compound & space group & theory & result \\
\hline
mercury hafnium fluoride Hg$_2$HfF$_8$ & Cc, #9 & HSE & calculated band gap 4.38 eV \\
nickel zirconium sulfide NiZrS$_2$ & C2/m, #12 & r²SCAN & shear modulus 54 GPa; Young's modulus 136 GPa \\